| Crystal | Symmetry | Functional | Remark | Formation energy per atom [eV per atom] | lab value |
|---|---|---|---|---|---|
| In4TeSeS2 | P3m1 | PET-OMat-S+D3(BJ) (machine-learned potential) | - | -0.47 | - |
| fluorite-type ScH<sub>2</sub> | - | r2SCAN | - | -0.76 | formation enthalpy = -200 kJ/mol |
| Gd2PtAl6Si4 | R-3m | PBE+U | - | -0.52 | - |
| Ba2PbSnH8 | P4mm | PET-OMat-S (machine-learned potential) | doubtful: it includes the strain energy of another functional's geometry | -0.13 | - |
| full-Heusler LiPd<sub>2</sub>Ge | - | SevenNet-l3i5 (machine-learned potential) | - | -0.62 | - |
| NiAs-type TiS | - | PBE | - | -1.42 | formation enthalpy = -271.96 kJ/mol (NiAs type, 298 K) |
| ZrC | P-6m2 | PET-MAD-S 1.6 (machine-learned potential) | - | -0.28 | ZrC (Fm-3m): formation enthalpy = -45 kcal/mol (298 K) |
| LiNbO<sub>3</sub> | C2/c | WC | - | -2.65 | LiNbO3 (R3c): formation enthalpy = -1338 kJ/mol |
| CeZnCuO4 | I4mm | r2SCAN | - | -2.06 | - |
| PbSi<sub>4</sub>C<sub>5</sub> | P3m1 | PBE | - | 0.25 | - |
| CoSi | P4/mmm | SCAN | doubtful: it includes the strain energy of another functional's geometry | -0.38 | CoSi (P213): formation enthalpy = -100 kJ/mol, or -0.52 eV/atom (298 K) |
| Sr<sub>2</sub>RuNbO<sub>6</sub> | I4/m | PBEsol | doubtful: it includes the strain energy of another functional's geometry | -2.52 | - |